- an isolated pair of neutral Kr atoms, lowest electronic state found, head-on collision, by centre-of-mass energy: scalar-relativistic LDA (remark: the same calculation in r2SCAN missed its lab check on noble gases' repulsion below 80 eV) apsis of the collision at 1 eV 2.587 angstrom, apsis of the collision at 3 eV 2.283 angstrom, apsis of the collision at 10 eV 1.911 angstrom, apsis of the collision at 30 eV 1.543 angstrom, apsis of the collision at 100 eV 1.163 angstrom, apsis of the collision at 300 eV 0.872 angstrom